DFT results

Ca3Ta2O8 (R-3m, No. 166) by WC → enthalpy of formation -3.09 eV per atom